Calculated properties

non-crystalline InGaZnO4 formed by cooling at 270 kelvin per picosecond, O atom (bonded to 2 In, 1 Ga and 1 Zn at 1.92 to 2.28 Å), defect-free, melt-quenched sample 8 by r2SCAN meta-GGA (remark: such values missed their lab check; a learned potential made the glass) => quadrupole coupling C_Q of ¹⁷O 3.05 MHz, field-gradient asymmetry η 0.24